Calculated properties

Al2Ga6Se5S3 in P3m1, trigonal, substitutional P impurity at the S site (site 2 of 3), 1/9 substitution | DFT-LDA (remark: doubtful) | total spin magnetic moment of the cell: 0.066 μ_B | maximum site-projected spin moment: 0.013 μ_B
Zn5S4Se in I-4, tetragonal | GGA-PBEsol | electron effective mass m*: 0.15 m_e